First-principles data

[r2SCAN+rVV10] slab model of the orthorhombic Pca21 ZrO₂ (011) surface (free-standing, 8 cation layers), polar axis along c, under -1.5% biaxial strain, clean surfaces labeled by the as-cut polarization (remark: not checked against measurements; the film left that phase as it relaxed, and what it became depends on the search): effective coordination number in cation layer 1 (counted from the polarization's positive face) = 5.7, effective coordination number in cation layer 2 (counted from the polarization's positive face) = 6.6, effective coordination number in cation layer 3 (counted from the polarization's positive face) = 6.4, effective coordination number in cation layer 4 (counted from the polarization's positive face) = 6.5, effective coordination number in cation layer 5 (counted from the polarization's positive face) = 6.5, effective coordination number in cation layer 6 (counted from the polarization's positive face) = 6.4
[r2SCAN+rVV10] a free-standing (101) film of 5 cation layers cut from tetragonal (P42/nmc) Hf0.5Zr0.5O2, indexed on a 3.6 × 3.6 × 5.2 Å cell, Hf and Zr in alternate planes, bare (remark: not checked against measurements): effective coordination number in cation layer 1 (counted from the surface, mean of both faces) = 6.1, effective coordination number in cation layer 2 (counted from the surface, mean of both faces) = 7.0, effective coordination number in cation layer 3 (counted from the surface, mean of both faces) = 6.9
[r2SCAN+rVV10] freestanding (100)-oriented tetragonal HfO₂ (P42/nmc) thin film with a thickness of 8 cation layers, hkl in the 3.6 × 3.6 × 5.2 Å cell setting, 1 HCl/37 Å² adsorbed on each face (remark: not checked against measurements): effective coordination number in cation layer 1 (counted from the surface, mean of both faces) = 5.9, effective coordination number in cation layer 2 (counted from the surface, mean of both faces) = 7.0, effective coordination number in cation layer 3 (counted from the surface, mean of both faces) = 6.5, effective coordination number in cation layer 4 (counted from the surface, mean of both faces) = 6.7
[r2SCAN+rVV10] freestanding (01-12)-oriented α-Ga₂O₃ (corundum structure, R-3c) film 8 cation layers thick, hkl in the 5.0 × 5.0 × 13.4 Å cell setting, 3 H₂O/27 Å² adsorbed on each face (remark: not checked against measurements): effective coordination number in cation layer 1 (counted from the surface, mean of both faces) = 5.5, effective coordination number in cation layer 2 (counted from the surface, mean of both faces) = 5.7, effective coordination number in cation layer 3 (counted from the surface, mean of both faces) = 5.7, effective coordination number in cation layer 4 (counted from the surface, mean of both faces) = 5.7
[r2SCAN+rVV10] freestanding (110) film of cubic-phase CeO₂ (fluorite, space group Fm-3m) with a thickness of 8 cation layers, 2 O removed per 42 Å² of each surface, with 2 F added in place of each (remark: not checked against measurements): effective coordination number in cation layer 1 (counted from the surface, mean of both faces) = 6.0, effective coordination number in cation layer 2 (counted from the surface, mean of both faces) = 7.9, effective coordination number in cation layer 3 (counted from the surface, mean of both faces) = 8.0, effective coordination number in cation layer 4 (counted from the surface, mean of both faces) = 8.0
[r2SCAN+rVV10] free-standing rutile (P42/mnm) GeO₂(110) slab with 2 cation layers, bare surfaces (remark: not checked against measurements): effective coordination number in cation layer 1 (counted from the surface, mean of both faces) = 5.2
[r2SCAN+rVV10] free-standing TiO₂(001) (α-PbO₂-type parent phase, Pbcn, No. 60, thickness of 6 cation layers), clean slab, indexed to a 4.5 × 5.5 × 4.9 Å bulk cell (remark: not checked against measurements): effective coordination number in cation layer 1 (counted from the surface, mean of both faces) = 4.3, effective coordination number in cation layer 2 (counted from the surface, mean of both faces) = 5.5, effective coordination number in cation layer 3 (counted from the surface, mean of both faces) = 5.5
[r2SCAN+rVV10] wurtzite AlN (10-10) slab model (space group P63mc, 6 cation layers, no substrate), 2×1 supercell, 4 H₂O adsorbed on each surface per 31 Å² cell (remark: not checked against measurements): effective coordination number in cation layer 1 (counted from the surface, mean of both faces) = 3.9, effective coordination number in cation layer 2 (counted from the surface, mean of both faces) = 4.0, effective coordination number in cation layer 3 (counted from the surface, mean of both faces) = 4.0
[r2SCAN+rVV10] freestanding (01-12)-oriented α-Al₂O₃ (corundum structure, R-3c) film 8 cation layers thick, clean slab, indexed to a 4.8 × 4.8 × 13.0 Å bulk cell (remark: not checked against measurements): effective coordination number in cation layer 1 (counted from the surface, mean of both faces) = 4.8, effective coordination number in cation layer 2 (counted from the surface, mean of both faces) = 5.8, effective coordination number in cation layer 3 (counted from the surface, mean of both faces) = 5.8, effective coordination number in cation layer 4 (counted from the surface, mean of both faces) = 5.8
[r2SCAN+rVV10] wurtzite GaN (11-20) slab model (space group P63mc, 8 cation layers, no substrate), bare surfaces (remark: not checked against measurements): effective coordination number in cation layer 1 (counted from the surface, mean of both faces) = 3.0, effective coordination number in cation layer 2 (counted from the surface, mean of both faces) = 4.0, effective coordination number in cation layer 3 (counted from the surface, mean of both faces) = 4.0, effective coordination number in cation layer 4 (counted from the surface, mean of both faces) = 4.0
[r2SCAN+rVV10] wurtzite ZnO (0001) slab model (space group P63mc, 3 cation layers, no substrate), bare, faces named by its polarization as cut (remark: not checked against measurements; the film left that phase as it relaxed, and what it became depends on the search): effective coordination number in cation layer 1 (counted from the polarization's positive face) = 3.1, effective coordination number in cation layer 2 (counted from the polarization's positive face) = 3.1, effective coordination number in cation layer 3 (counted from the polarization's positive face) = 3.1